First-principles data

At the DD-PBE0 on HSE06 geometries level, the La(Hf)-Hᵢ associate in o-HfO₂ in Pca2₁ (charge -1, spin 1/2, about C1 symmetry, nucleus: Hf with 7 O at 2.02 to 2.26 Å, 4.28 Å from the atom with the most spin) (remark: this charge is never the stable one; the electron may be partly the host's own; the isotropic part lacks core polarization) shows an isotropic hyperfine coupling constant of ¹⁷⁷Hf of 19.1 MHz and a ¹⁷⁷Hf dipolar HFC A_dip (A∥ = A_iso + 2A_dip) of 1.17 MHz.